{"compound": "PbCO3", "space_group": "Pmmn", "system": "at 4 GPa", "method": "rev-vdW-DF2", "remark": "doubtful", "directional harmonic mean hole mass ⟨1/mh*⟩⁻¹ [mₑ]": 2.571}
{"compound": "Ti4Co3IrAs4", "space_group": "P-43m", "method": "mBJ", "median photon energy of the optical transitions [eV]": 3.239}